DFT results

a-SiO2 (4.1 OH/nm²), reaction O-H* + MoOF4 → O-MoOF3* + HF at a full inhibitor layer of (dimethylamino)trimethylsilane (bound by SiMe3(NMe2) + H* → SiC3H9* + C2H7N; 2.8 per nm²), 1.45 nm² cell, gas at 10 Pa / transition-state theory on HSE06-D3(BJ)//r2SCAN+rVV10 (remark: not checked against measurements; an unconfirmed saddle; one patch of a glass that a learned potential made; the slab has a lower form; with estimated vibrations) / base-10 logarithm of the per-site net rate in s⁻¹ at 250 °C, assuming no competing reactions: -12.6 / base-10 logarithm of the per-site net rate in s⁻¹ at 400 °C, assuming no competing reactions: -10.1 / base-10 logarithm of the per-site net rate in s⁻¹ at 550 °C, assuming no competing reactions: -8.5
a-HfO2 (6.7 OH/nm²), reaction O-H* + Hf(MeCp)2Me2 → O-Hf(MeCp)2Me* + CH4 (Hf(MeCp)2Me2 = dimethylbis(methylcyclopentadienyl)hafnium) at a full inhibitor layer of aniline (bound by aniline + OH* → C6H6N* + H2O; 4.2 per nm²), less one molecule per cell,, 1.19 nm² cell, gas at 10 Pa / transition-state theory on HSE06-D3(BJ)//r2SCAN+rVV10 (remark: not checked against measurements; a surface atom is drawn up, over an unknown barrier; an unconfirmed saddle; one patch of a glass that a learned potential made; with estimated vibrations) / base-10 logarithm of the per-site net rate in s⁻¹ at 150 °C, assuming no competing reactions: -19.5 / base-10 logarithm of the per-site net rate in s⁻¹ at 250 °C, assuming no competing reactions: -16.4 / base-10 logarithm of the per-site net rate in s⁻¹ at 350 °C, assuming no competing reactions: -14.3
clean Ru(0001), reaction [CHO2]* + HfCp(NMe2)3 → NMe2* + [CHO2]Hf(C5H5)(NMe2)2* (HfCp(NMe2)3 = (cyclopentadienyl)tris(dimethylamido)hafnium) at a full inhibitor layer of HCOOH (bound by HCOOH → CHO2* + ½ H2; 7.6 per nm²), 1.57 nm² cell, gas at 10 Pa / transition-state theory on rev-vdW-DF2//r2SCAN+rVV10 (remark: not checked against measurements; a surface atom is drawn up, over an unknown barrier; from a constrained structure, not a true saddle; its electronic state is in doubt; the final products' energy is unknown; with estimated vibrations) / base-10 logarithm of the per-site net rate in s⁻¹ at 150 °C, assuming no competing reactions: -47.9 / base-10 logarithm of the per-site net rate in s⁻¹ at 250 °C, assuming no competing reactions: -40.1 / base-10 logarithm of the per-site net rate in s⁻¹ at 350 °C, assuming no competing reactions: -34.7
amorphous Al2O3 with 7.2 OH per nm², reaction OH* + OctPO3H2 → C8H18O3P* + H2O (OctPO3H2 = octylphosphonic acid), 2.22 nm² cell, gas at 10 Pa / transition-state theory on ωB97M-V//r2SCAN+rVV10 (remark: r2SCAN+rVV10 missed its lab check on sticking probabilities; includes a surface proton's move; no saddle was found; one patch of a glass that a learned potential made; other bonds change too; the path is probably at a poor site; the slab has a lower form; with estimated vibrations) / base-10 logarithm of the per-site net rate in s⁻¹ at 150 °C, assuming no competing reactions: -0.9 / base-10 logarithm of the per-site net rate in s⁻¹ at 250 °C, assuming no competing reactions: 2.0 / base-10 logarithm of the per-site net rate in s⁻¹ at 350 °C, assuming no competing reactions: 3.7 / base-10 logarithm of the per-site net rate in s⁻¹ at 450 °C, assuming no competing reactions: 4.1